Computed values

Formula & Space group & Case & Functional & Remark & Result \\
\hline
BaMgO2 & P4/nmm & at 16 gigapascals & HSE06 & - & relative volume variation -11.58 % \\
Na2Se4SnZr & P2/m & - & r2SCAN0 & - & calculated direct band gap 1.167 eV \\
Mo4Ta & I4/m & under biaxial strain of +1.2% in the (001) plane & PBEsol & - & average volume per atom 16.0 Å^3/atom \\
Al2AsSb & Pmn2_1 & - & AK13 & - & effective mass of electrons 0.28 mₑ \\
Ge2Ni2STe3 & R3m & - & r²SCAN & - & E_form -0.09 eV per atom \\
F3IPdRb2 & Amm2 & - & PBEsol & - & bulk modulus 21 GPa \\
Bi2CaO6Zr & R3 & at 1.5 gigapascals & r2SCAN+D3(BJ) & - & calculated direct band gap 3.681 eV \\
Cd2Hg3MgTe6 & P3m1 & - & TASK & - & effective mass of electrons 0.07 mₑ \\
AlF6LiRb2 & P-3m1 & - & PET-MAD-S 1.6 (machine-learned potential) & without LO-TO splitting & ω_max(Γ) 709 cm⁻¹ \\
CsRbIn2I4 & C2 & - & PET-OMat-S (machine-learned potential) & - & average volume per atom 51.8 Å^3/atom \\
Al2AsIn3Sb4 & R3m & at 3 gigapascals & PBEsol & - & wavenumber of the lowest-lying optical phonon at the Brillouin zone centre (negative if imaginary) 22.77 cm⁻¹ \\
Na2LiSb & F-43m & - & PBEsol & - & a 7.127 angstrom; mass density 3.205 g/cm3; mean nearest-neighbour distance 3.086 angstrom \\